Calculated properties

Task: estimate the DFT (PBE) result for Nb2CN(10-10) surface (R-3m) (5.4 Å film) (remark: doubtful: it includes the strain energy of another functional's geometry).
Answer: surface energy 2.64 J/m2

Q: What does PET-OMAD-S (machine-learned potential) give for InGa4As3Sb2(010) surface (Cm) (6.3 Å film)?
A: The surface energy is 0.55 J/m2.

Q: What does DFT (PBE) give for WGeSi(100) surface (C2/m) (12.4 Å film) (remark: doubtful: it includes the strain energy of another functional's geometry)?
A: The surface energy is 1.90 J/m2.

Q: What does DFT (PBEsol) give for B19 TiPt(100) surface (Pmma) (4.6 Å film) (remark: doubtful: it includes the strain energy of another functional's geometry)?
A: The surface energy is 2.06 J/m2.

Task: estimate the BLYP result for the (100) surface of ScSnSe2I (I-4m2) (9.0 Å film) (remark: doubtful: it includes the strain energy of another functional's geometry).
Answer: surface energy 0.04 J/m2

Q: What does PET-OMat-S (machine-learned potential) give for CoPt2Ni(110) surface (Pmmm) (6.5 Å film)?
A: The surface energy is 1.73 J/m2.

Task: estimate the DFT (PBEsol) result for HfSn(001) surface (P213) (11.2 Å film).
Answer: surface energy 1.30 J/m2

Task: estimate the DFT-LDA result for boron subphosphide(10-11) surface (R-3m) (9.5 Å film) (remark: doubtful: it includes the strain energy of another functional's geometry).
Answer: surface energy 3.61 J/m2

Task: estimate the DFT-LDA result for the (11-20) surface of InVC2 (R3m) (8.5 Å film) (remark: doubtful: it includes the strain energy of another functional's geometry).
Answer: surface energy 1.83 J/m2

Q: What does DFT-LDA give for gallium mononitride(10-10) surface (13.8 Å film) (remark: doubtful: it includes the strain energy of another functional's geometry)?
A: The surface energy is 1.93 J/m2.

Task: estimate the DFT-LDA result for the (010) surface of orthorhombic CsPbBr3 (Pnma) (9.1 Å film) (remark: doubtful: it includes the strain energy of another functional's geometry).
Answer: surface energy 0.31 J/m2

Q: What does DFT (PBE) give for the (001) surface of rock-salt HfN (Fm-3m) (4.5 Å film) (remark: doubtful: it includes the strain energy of another functional's geometry)?
A: The surface energy is 1.40 J/m2.

Q: What does DFT (PBE) give for the (010) surface of WMoGe2Si2 (Amm2) (9.3 Å film)?
A: The surface energy is 1.87 J/m2.

Task: estimate the MEAM (force field) result for elemental iron(001) surface (Fm-3m) (18.7 Å film).
Answer: surface energy 2.35 J/m2
As measured, Fe (bcc, Im-3m) has a mean surface energy of 2.1 J/m².

Q: What does PBE+D3(BJ) give for CsKBr2(11-20) surface (P-3m1) (4.7 Å film) (remark: doubtful: it includes the strain energy of another functional's geometry)?
A: The surface energy is 0.24 J/m2.

Q: What does MACE-MPA-0 (machine-learned potential) give for MgZnO2(010) surface (Pmc21) (5.6 Å film)?
A: The surface energy is 1.17 J/m2.

Task: estimate the PET-OMat-S+D3(BJ) (machine-learned potential) result for Cd2ZnS3(100) surface (C2) (18.0 Å film).
Answer: surface energy 0.59 J/m2

Q: What does DFT (PBE) give for the (100) surface of InGaAlSb3 (Imm2) (4.4 Å film) (remark: doubtful: it includes the strain energy of another functional's geometry)?
A: The surface energy is 0.35 J/m2.

Task: estimate the DFT (PBEsol) result for InGa2Sb3(100) surface (I-4m2) (8.9 Å film).
Answer: surface energy 0.49 J/m2

Q: What does AM05 give for palladium(110) surface (4.2 Å film) (remark: doubtful: it includes the strain energy of another functional's geometry)?
A: The surface energy is 1.91 J/m2.
In experiments on Pd (fcc, Fm-3m), the mean surface energy is 2.1 J/m².

Task: estimate the AM05 result for anatase hafnium(IV) oxide(110) surface (7.1 Å film).
Answer: surface energy 1.81 J/m2

Task: estimate the revPBE+D3(BJ) result for AgAl(11-20) surface (P-6m2) (8.8 Å film) (remark: doubtful: it includes the strain energy of another functional's geometry).
Answer: surface energy 1.74 J/m2

Task: estimate the DFT (PBEsol) result for the (11-20) surface of MnZnO2 (P-6m2) (7.1 Å film) (remark: not the ground state).
Answer: surface energy 0.87 J/m2

Q: What does SevenNet-l3i5 (machine-learned potential) give for ScTaFeCo(110) surface (P4mm) (8.7 Å film)?
A: The surface energy is 1.40 J/m2.